When the Al_Y-Vac_O complex in cubic Y2O3 (charge 0, C1 symmetry) is calculated with RPBE at r2SCAN's lattice, the mean Al–O distance (defect Al to 3 O neighbours) is 1.893 Å.